Simulation summary

Crystal	Case	Method	Remark	Segregation energy from its most stable site in bulk Cu (negative if bound) (most stable site) [eV]
Ti at the Σ7 (321)[-111] symmetric tilt grain boundary in fcc Cu	1.05 solute atoms per nm²	PBEsol	the same calculation in r2SCAN missed its lab check	-0.58